ωB97M-V/SMD//B3LYP-D4 predicts that the second transition state in the aqueous cleavage of the Ti-N bond of Ti(OOH)(OH)2-NHTi(OH)3 (a cluster model of titanium nitride in peroxide) by HO2⁻ (keeping its O-O bond) (3 further explicit waters, etchant at 1 mol/L, a path on which the metal first binds the new group; at this point: 2 H transfers) has a Ti-N Wiberg bond order (bond to the leaving group) of 0.47, an intrinsic atomic orbital charge on the central Ti of 1.38 e and an intrinsic atomic orbital charge on the leaving N of -0.95 e.